Computed values

When a (0001)-oriented surface of KHfTi2N4 (potassium hafnium titanium nitride) (space group R3m) is calculated with r2SCAN, the specific surface energy is 0.63 J/m².
We ran r2SCAN on a (102)-oriented surface of Y2ZnAl3 intermetallic (space group Fmmm) and found that its specific surface energy is 1.22 J/m².
We ran r2SCAN+rVV10 on a (111)-oriented surface of NaGdAu14Se16 (sodium gadolinium gold selenide) (space group C2/m) and found that its specific surface energy is 0.61 J/m².
When a (101)-oriented surface of SrCuGe (strontium copper germanide) (space group Pnma) is calculated with r2SCAN, the specific surface energy is 0.56 J/m².
We ran PBEsol on a (01-1)-oriented surface of Ga5Al3TiO14 (gallium aluminum titanium oxide) (space group P1) and found that its specific surface energy is 1.30 J/m².
When a (001)-oriented surface of Zr36O37 (zirconium oxide) (space group Amm2) is calculated with r2SCAN, the specific surface energy is 1.78 J/m².
When a (100)-oriented surface of ScHf7Au8In8 intermetallic (space group F-43m) is calculated with r2SCAN, the specific surface energy is 1.73 J/m².
When the (112) surface of ScFeCo (space group Imma) is calculated with r2SCAN, the specific surface energy is 2.25 J/m².
When Sr2YGa2S6F (111) (space group P-421m) is calculated with r2SCAN+rVV10 (remark: perhaps lowered by a distortion), the specific surface energy is 0.56 J/m².
When Hf3GeO8 (001) (space group I-42m) is calculated with r2SCAN, the specific surface energy is 1.38 J/m².
We ran r2SCAN on a (01-12)-oriented surface of Ca2AlTaO6 (calcium aluminum tantalum oxide) (space group R-3) and found that its specific surface energy is 1.42 J/m².
When a (001)-oriented surface of LaRh2Si2 (lanthanum rhodium silicide) (space group I4/mmm) (alternate slab termination) is calculated with r2SCAN, the specific surface energy is 1.43 J/m².
We ran r2SCAN on a (210)-oriented surface of SnGe7 (tin germanide) (space group P-43m) and found that its specific surface energy is 1.01 J/m².
We ran r2SCAN on RhGeP (110) (space group Pmn21) and found that its specific surface energy is 1.18 J/m².
When LiMgMnIn13GaAs16 (100) (space group P1) is calculated with r2SCAN+rVV10, the specific surface energy is 0.69 J/m².
We ran r2SCAN on a (111)-oriented surface of Er2Pt9Ga3 intermetallic (space group C2/c) and found that its specific surface energy is 1.65 J/m².